First-principles data

At the DFT-PBEsol level, YLa2B6 in R-3m, No. 166 shows a volume of 12.9 Å³ per atom.
At the DFT-PBEsol level, Ca3SrCdO5 in Cm, No. 8 shows a volume of 14.1 Å³ per atom.